Calculated properties

transition-state theory on optB88-vdW//r2SCAN+rVV10 gives tetrakis(dimethylamido)hafnium adsorbed on a full inhibitor layer of ethanol (bound by EtOH → C2H5O* + ½ H2; 5.7 per nm²) on bare Ru(0001) (1.57 nm² cell) (remark: not checked against measurements; with estimated vibrations) a log10 of the rate constant of molecular desorption in s⁻¹ (150 °C) of 10.6 and a log10 of the rate constant of molecular desorption in s⁻¹ (250 °C) of 12.3.
transition-state theory on rev-vdW-DF2//r2SCAN+rVV10 predicts that MoO2Cl2 adsorbed on a full inhibitor layer of butanethiol (bound by BuSH → C4H9S* + H*; 5.1 per nm²) on clean TiSi2(001) with the C54 structure (1.57 nm² supercell) (remark: not checked against measurements; the slab has a lower form; with estimated vibrations) has a log10 of the rate constant of molecular desorption in s⁻¹ (250 °C) of 12.3.
transition-state theory on optB88-vdW//r2SCAN+rVV10 predicts that Mo(CO)6 adsorbed on a full inhibitor layer of benzotriazole (bound by benzotriazole → C6H5N3*; 2.0 per nm²) on bare W(110) (1.48 nm² cell) (remark: not checked against measurements; with estimated vibrations) has a log10 of the rate constant of molecular desorption in s⁻¹ (150 °C) of 11.4 and a log10 of the rate constant of molecular desorption in s⁻¹ (250 °C) of 13.0.
transition-state theory on rev-vdW-DF2//r2SCAN+rVV10 predicts that a full inhibitor layer of pyridine (bound by pyridine → pyridine*) on wz-CoO(0001) with 5.7 bridging OH nm⁻², as a model of the native oxide on cobalt (inhibitor coverage 2.8 nm⁻² (molecules), 1.40 nm² cell) (remark: r2SCAN+rVV10 missed its lab check on layers' densities and losses; this layer may not form; this method nearly closes the oxide's gap) has a log10 of the rate constant of molecular desorption in s⁻¹ (150 °C) of 0.8, a log10 of the rate constant of molecular desorption in s⁻¹ (250 °C) of 3.9, a log10 of the rate constant of molecular desorption in s⁻¹ (350 °C) of 6.0 and a log10 of the rate constant of molecular desorption in s⁻¹ (450 °C) of 7.4.
transition-state theory on r2SCAN+rVV10 predicts that a full inhibitor layer of diethyl disulfide (bound by Et2S2 → Et2S2*) on amorphous HfO2 surface with an OH density of 6.7 nm⁻² (inhibitor coverage 0.8 nm⁻² (molecules), 1.19 nm² cell) (remark: this method missed its lab check on layers' densities and losses; one more molecule would fit; one patch of a glass that a learned potential made; this layer may not form) has a log10 of the rate constant of molecular desorption in s⁻¹ (150 °C) of 3.6, a log10 of the rate constant of molecular desorption in s⁻¹ (250 °C) of 6.3, a log10 of the rate constant of molecular desorption in s⁻¹ (350 °C) of 8.0 and a log10 of the rate constant of molecular desorption in s⁻¹ (450 °C) of 9.3.
transition-state theory on HSE06-D3(BJ)//r2SCAN+rVV10 predicts that H2 adsorbed on a full inhibitor layer of acetic acid (bound by AcOH + OH* → C2H3O2* + H2O; 5.4 per nm²) on amorphous Al2O3 surface with an OH density of 7.2 nm⁻² (1.11 nm² supercell) (remark: r2SCAN+rVV10 missed its lab check on layers' densities and losses; one patch of a glass that a learned potential made; the reference surface relaxed to a lower form; the slab has a lower form) has a log10 of the rate constant of molecular desorption in s⁻¹ (250 °C) of 13.0, a log10 of the rate constant of molecular desorption in s⁻¹ (350 °C) of 13.0 and a log10 of the rate constant of molecular desorption in s⁻¹ (450 °C) of 13.0.
transition-state theory on optB88-vdW//r2SCAN+rVV10 predicts that HfCl4 adsorbed on 2×1-reconstructed Si(100) with both atoms of each dimer terminated by one Cl apiece (1.18 nm² supercell) (remark: not checked against measurements) has a log10 of the rate constant of molecular desorption in s⁻¹ (150 °C) of 12.2 and a log10 of the rate constant of molecular desorption in s⁻¹ (250 °C) of 12.9.
transition-state theory on optB88-vdW//r2SCAN+rVV10 gives tricarbonyl(trimethylenemethane)ruthenium adsorbed on Si-H-terminated α-cristobalite SiO2(101) (4.9 groups/nm²) (1.63 nm² supercell) (remark: not checked against measurements) a log10 of the rate constant of molecular desorption in s⁻¹ (150 °C) of 11.6 and a log10 of the rate constant of molecular desorption in s⁻¹ (250 °C) of 12.6.
transition-state theory on HSE06-D3(BJ)//r2SCAN+rVV10 gives H2 adsorbed on a full inhibitor layer of acetylacetone (enol) (bound by Hacac + NH2* → C5H7O2* + NH3; 3.4 per nm²) on amorphous Si3N4 with 4.3 NH2 and 4.3 NH per 100 Å² of surface (1.16 nm² supercell) (remark: r2SCAN+rVV10 missed its lab check on layers' densities and losses; one patch of a glass that a learned potential made; the slab has a lower form) a log10 of the rate constant of molecular desorption in s⁻¹ (150 °C) of 12.8, a log10 of the rate constant of molecular desorption in s⁻¹ (250 °C) of 12.8, a log10 of the rate constant of molecular desorption in s⁻¹ (350 °C) of 12.8 and a log10 of the rate constant of molecular desorption in s⁻¹ (450 °C) of 12.8.
transition-state theory on r2SCAN+rVV10 gives H2 adsorbed on amorphous Ta2O5 with 4.7 OH/nm², functionalized by O-H* + MoO2Cl2 → O-MoO2Cl* + HCl (1.27 nm² supercell) (remark: not checked against measurements; one patch of a glass that a learned potential made; the precursor's own reaction is doubtful; the reference surface relaxed to a lower form; the slab has a lower form) a log10 of the rate constant of molecular desorption in s⁻¹ (350 °C) of 13.0 and a log10 of the rate constant of molecular desorption in s⁻¹ (450 °C) of 13.0.
transition-state theory on r2SCAN+rVV10 gives HfCl4 adsorbed on a full inhibitor layer of (dimethylamino)trimethylsilane (bound by SiMe3(NMe2) + H* → SiC3H9* + C2H7N; 2.5 per nm²) on disordered RuO2 layer on Ru(0001), with 3.8 OH per nm² (a model of ruthenium's native oxide) (1.57 nm² cell) (remark: not checked against measurements; one patch of a glass that a learned potential made; with estimated vibrations) a log10 of the rate constant of molecular desorption in s⁻¹ (150 °C) of 12.5.
transition-state theory on rev-vdW-DF2//r2SCAN+rVV10 gives bis(cyclopentadienyl)ruthenium adsorbed on a full inhibitor layer of aniline (bound by aniline → C6H6N* + ½ H2; 5.4 per nm²) on bare copper(111) (1.48 nm² supercell) (remark: not checked against measurements; with estimated vibrations) a log10 of the rate constant of molecular desorption in s⁻¹ (150 °C) of 12.9.
transition-state theory on rev-vdW-DF2//r2SCAN+rVV10 gives tricarbonyl(trimethylenemethane)ruthenium adsorbed on a full inhibitor layer of butanethiol (bound by BuSH + OH* → C4H9S* + H2O; 2.7 per nm²), less one molecule per cell, on amorphous TiO2 with 4.1 OH per nm² (1.46 nm² cell) (remark: not checked against measurements; one patch of a glass that a learned potential made; with estimated vibrations) a log10 of the rate constant of molecular desorption in s⁻¹ (150 °C) of 12.6.
transition-state theory on optB88-vdW//r2SCAN+rVV10 predicts that tricarbonyl(trimethylenemethane)ruthenium adsorbed on a full inhibitor layer of ethanol (bound by EtOH → C2H5O* + ½ H2; 5.4 per nm²), less one molecule per cell, on bare cobalt(0001) (1.47 nm² supercell) (remark: not checked against measurements; the reference layer relaxed to a lower form; with estimated vibrations) has a log10 of the rate constant of molecular desorption in s⁻¹ (150 °C) of 11.2 and a log10 of the rate constant of molecular desorption in s⁻¹ (250 °C) of 12.4.
transition-state theory on r2SCAN+rVV10 predicts that H2 adsorbed on a full inhibitor layer of aniline (bound by aniline → C6H6N* + ½ H2; 4.5 per nm²) on bare TiN(100) slab (1.78 nm² supercell) (remark: this method missed its lab check on layers' densities and losses) has a log10 of the rate constant of molecular desorption in s⁻¹ (150 °C) of 12.8.
transition-state theory on HSE06-D3(BJ)//r2SCAN+rVV10 predicts that acetylacetone (enol) adsorbed on OH-terminated a-MoO3 (4.1 OH/nm²) as a model for molybdenum native oxide (1.46 nm² supercell) (remark: not checked against measurements; a structure isn't fully relaxed; one patch of a glass that a learned potential made) has a log10 of the rate constant of molecular desorption in s⁻¹ (150 °C) of 12.1.